DFT results

Formula  Symmetry  Functional  Result
C₁₂H₁₆CuN₄O₄  #14  hybrid DFT (HSE06)  magnitude of the largest Cu magnetic moment within atomic spheres 0.76 Bohr magnetons
Al₂CrO₅  #63  hybrid DFT (HSE06)  magnitude of the largest Cr magnetic moment within atomic spheres 1.62 Bohr magnetons
Mg2NiWO6  R3  hybrid DFT (HSE06)  magnitude of the largest Ni magnetic moment within atomic spheres 1.71 Bohr magnetons
NiAu₂InO₆  #15  hybrid DFT (HSE06)  magnitude of the largest Ni magnetic moment within atomic spheres 0.93 Bohr magnetons
Cs₂CoNpO₆  #139  hybrid DFT (HSE06)  magnitude of the largest Co magnetic moment within atomic spheres 1.72 Bohr magnetons
Rb₃CdNi₂F₉  #164  hybrid DFT (HSE06)  magnitude of the largest Ni magnetic moment within atomic spheres 1.76 Bohr magnetons
Cr(NH3)2F3  C2/m  hybrid DFT (HSE06)  magnitude of the largest Cr magnetic moment within atomic spheres 2.41 Bohr magnetons
Sr4ScV3O12  I4/mmm  hybrid DFT (HSE06)  magnitude of the largest V magnetic moment within atomic spheres 0.74 Bohr magnetons
K₂CrO₃  #15  hybrid DFT (HSE06)  magnitude of the largest Cr magnetic moment within atomic spheres 1.59 Bohr magnetons
CsFe₂Cl₆  #5  hybrid DFT (HSE06)  magnitude of the largest Fe magnetic moment within atomic spheres 3.91 Bohr magnetons; magnitude of the largest Cl magnetic moment within atomic spheres 0.17 Bohr magnetons
Cs₂TaW₃O₁₂  #5  hybrid DFT (HSE06)  magnitude of the largest W magnetic moment within atomic spheres 0.36 Bohr magnetons
Cs₂FeO₄ (cesium ferrate)  #62  hybrid DFT (HSE06)  magnitude of the largest Fe magnetic moment within atomic spheres 1.47 Bohr magnetons
Co₂ClF₃  #12  hybrid DFT (HSE06)  magnitude of the largest Co magnetic moment within atomic spheres 2.64 Bohr magnetons
CaAg(SeO₃)₂  #15  hybrid DFT (HSE06)  magnitude of the largest Ag magnetic moment within atomic spheres 0.49 Bohr magnetons; magnitude of the largest O magnetic moment within atomic spheres 0.11 Bohr magnetons
Tl₃VCl₆  #14  hybrid DFT (HSE06)  magnitude of the largest V magnetic moment within atomic spheres 1.76 Bohr magnetons
Tl₅CrBr₈  #65  hybrid DFT (HSE06)  magnitude of the largest Cr magnetic moment within atomic spheres 2.92 Bohr magnetons
Cs3VBr7  P4/mbm  hybrid DFT (HSE06)  magnitude of the largest V magnetic moment within atomic spheres 1.04 Bohr magnetons
Cs₂VI₆  #166  hybrid DFT (HSE06)  magnitude of the largest V magnetic moment within atomic spheres 1.97 Bohr magnetons
UW₃O₁₁  #51  hybrid DFT (HSE06)  magnitude of the largest U magnetic moment within atomic spheres 0.81 Bohr magnetons
Li₄ZnMnO₆  #5  hybrid DFT (HSE06)  magnitude of the largest Mn magnetic moment within atomic spheres 2.55 Bohr magnetons; magnitude of the largest O magnetic moment within atomic spheres 0.35 Bohr magnetons; magnitude of the largest Zn magnetic moment within atomic spheres 0.24 Bohr magnetons
C₂H₁₄CuF₈N₂O₄V₂  #2  hybrid DFT (HSE06)  magnitude of the largest Cu magnetic moment within atomic spheres 0.81 Bohr magnetons; magnitude of the largest V magnetic moment within atomic spheres 0.73 Bohr magnetons; magnitude of the largest O magnetic moment within atomic spheres 0.10 Bohr magnetons
C12H12Br2Cl2CuN2  P-1  hybrid DFT (HSE06)  magnitude of the largest Cu magnetic moment within atomic spheres 0.61 Bohr magnetons
Cs₃TiF₆  #71  hybrid DFT (HSE06)  magnitude of the largest Ti magnetic moment within atomic spheres 0.72 Bohr magnetons
Mg2ScI6  C2/m  hybrid DFT (HSE06)  magnitude of the largest Sc magnetic moment within atomic spheres 0.73 Bohr magnetons
Ba₇Ta₃O₁₅  #1  hybrid DFT (HSE06)  magnitude of the largest O magnetic moment within atomic spheres 0.51 Bohr magnetons
Zn₂Mn₃O₈  #31  hybrid DFT (HSE06)  magnitude of the largest Mn magnetic moment within atomic spheres 2.63 Bohr magnetons
FeSb(PO4)2  P21/m  hybrid DFT (HSE06)  magnitude of the largest Fe magnetic moment within atomic spheres 3.98 Bohr magnetons; magnitude of the largest O magnetic moment within atomic spheres 0.11 Bohr magnetons
olivine-type CaYbInS₄  -  hybrid DFT (HSE06)  magnitude of the largest Yb magnetic moment within atomic spheres 0.97 Bohr magnetons
Rb₂LiVCl₆  #12  hybrid DFT (HSE06)  magnitude of the largest V magnetic moment within atomic spheres 1.76 Bohr magnetons
ZnIrCl₆  #5  hybrid DFT (HSE06)  magnitude of the largest Ir magnetic moment within atomic spheres 0.58 Bohr magnetons
SrV13O18  P1  hybrid DFT (HSE06)  magnitude of the largest V magnetic moment within atomic spheres 1.96 Bohr magnetons
Ra₂Cu₃O₄Br₂  #139  hybrid DFT (HSE06)  magnitude of the largest Cu magnetic moment within atomic spheres 0.72 Bohr magnetons